Task: estimate the evGW0@r²SCAN result for Ca₆HfSe₂S₆ [Fm3̄m].
Answer: theoretical band gap 4.1 eV

Q: What does DFT-HSE06 give for the (001) surface of La3PSe2 [Immm] (19.2 Å film)?
A: The theoretical band gap is 0.0 eV.